First-principles data

amorphous-phase InGaZnO$_{4}$, O atom (bonded to 3 In; 2.75 Å from the defect) at an O vacancy holding one H (charge +1; as H on metal; the missing O was bonded to 1 In and 3 Ga; nearest metals Ga at 2.0 Å, Ga at 2.3 Å, Ga at 2.4 Å, In at 2.5 Å and Ga at 3.7 Å) by DFT-r2SCAN (remark: such values missed their lab check; a learned potential made the glass) → quadrupole coupling C_Q of ¹⁷O 4.42 MHz, field-gradient asymmetry η 0.54
amorphous In-Zn oxide (In:Zn = 2:1), O atom (bonded to 1 In and 3 Zn at 1.91 to 2.13 Å), defect-free, quenched sample 2 by HSE06 on r²SCAN geometries (remark: such values missed their lab check; a learned potential made the glass) → quadrupole coupling C_Q of ¹⁷O 1.34 MHz
In-Ga-Zn oxide (amorphous, 5:1:3 metal atomic ratio), O atom (bonded to 2 In and 1 Zn; to 1 In and 2 Zn without the defect; 2.85 Å from the defect) at interstitial H (charge -1; as a hydroxyl; nearest metals Zn at 2.4 Å, In at 2.6 Å, Zn at 2.6 Å, In at 2.7 Å and Zn at 2.9 Å) by LAK on r²SCAN geometries (remark: such values missed their lab check; a learned potential made the glass; it may ionize in a larger cell; metals trap two of the electrons, and in HSE06 such forms are almost never as stable as charge +1; includes a lasting rearrangement of the glass) → quadrupole coupling C_Q of ¹⁷O -3.68 MHz